Calculated properties

SrZn₂N₂ (No. 10), under uniaxial strain of +1.6% in the [100] direction, other dimensions fixed by PET-MAD-S 1.6 (machine-learned potential) -> total energy per atom referenced to zero strain 1.510 meV atom⁻¹, σ (uniaxial, tension positive) 2.011 GPa